With r2SCAN meta-GGA, we obtain for Cs3NaW2O8 in P-3m1 an energy separation between the two highest valence bands of 0.00 eV.

Calculations on SrRu2Zn2B in P4/mmm with r2SCAN meta-GGA yield an absorption cross section per particle volume (C_abs/V) for a small sphere immersed in water, 400 to 700 nm of 17 μm²/μm³ and an absorption cross section per particle volume (C_abs/V) for a small sphere immersed in water, 700 to 1350 nm of 9.2 μm²/μm³.

Calculations on Ag₃Au₂Sn in Fddd with r2SCAN meta-GGA yield an unscreened Drude plasma frequency ħω_p of 6.34 eV, a minimum unscreened ħω_p over polarizations of 5.89 eV, a plasmonic quality factor −ε_1/ε_2 at 633 nm of 1.1, a solar absorptance of an opaque sample of 23 %, a VLT (10 nm film) of 29 % and an energy width ΔE of the hyperbolic window of 0.00 eV.

With r2SCAN meta-GGA, we obtain for Sc₃AlGe₂ in Immm an interband imaginary permittivity ε″ at 0.5 eV of 21, an interband imaginary permittivity ε″ at 0.75 eV of 23, an interband imaginary permittivity ε″ at 1 eV of 22, an interband imaginary permittivity ε″ at 1.25 eV of 18, an interband imaginary permittivity ε″ at 1.5 eV of 19 and an interband imaginary permittivity ε″ at 2 eV of 16.